Calculated properties

hexagonal SnTi3 was studied in vdW-DF3-opt1, where its density of states N(E) averaged over approximately E_F ± 0.4 eV equals 1.257 states/eV per atom.
Within DFT (r2SCAN), copper on the nickel site in Al3Ni2Sc [#194] (1 in every 16 substituted) is found to have a substitution energy E_sub of 0.89 eV.
Bi2Ba4S [#12] was studied in HISS+SOC, where its computed min. direct gap equals 0.604 eV.
The (001) surface of LiFePb2O6 [C2/c] (8.5 Å film) was studied in DFT (r2SCAN) (remark: not the ground state), where its work function φ equals 5.70 eV.
V7Co [Im-3m] was studied in DFT (LDA), where its density of states N(E) averaged over approximately E_F ± 0.4 eV equals 1.341 states/eV per atom.
Ag2AuMg3 (1 1 0) [#123] (film thickness 9.3 Å) was studied in PET-OMAD-S (machine-learned potential), where its surface energy γ equals 0.89 J m-2.
Within OFR2, V2MgO6 (0 0 1) [#15] (film thickness 8.1 Å) is found to have a computed min. direct gap of 2.843 eV.
TiTa2Si2Ge4 [C2] was studied in DFT-PBEsol, where its volume per atom equals 15.2 Å^3/atom.
Within DFT-PBEsol, nickel on the cobalt site in GaCo2Sc3 [#123] (1 in every 8 substituted) is found to have a substitution energy E_sub of -0.26 eV.
Within DFT (r2SCAN), NiSiO3 [C2/c] is found to have an enthalpy of formation of -2.25 eV/atom.
Within HISS, Sn3Ge2Si7 [#156] is found to have a computed largest E_g near the Fermi energy of 0.960 eV and a computed E_LUMO − E_HOMO of 0.960 eV.
Within PET-OMat-S (machine-learned potential), tin on the boron site in CuBS2 [#122] (1 in every 8 substituted) is found to have a substitution energy E_sub of 1.93 eV.
PtMnSe4 [#12] was studied in r2SCAN+rVV10 (remark: not the ground state; doubtful: the moment doesn't fit the electron count, so bands are partly filled on this k-mesh), where its computed E_LUMO − E_HOMO equals 0.000 eV.
The (001) surface of ScAsSe [Pnma] (18.1 Å film) was studied in r2SCAN+D3(BJ)-ATM, where its surface energy γ equals 0.86 J m-2.
Within BEEF-vdW, W8Nb [#139] is found to have a computed VBM–CBM gap of 0.00 eV.
A neutral C interstitial in PdPtSn [P31m] (27-atom cell) was studied in DFT (r2SCAN), where its maximum host-atom displacement equals 0.206 Å.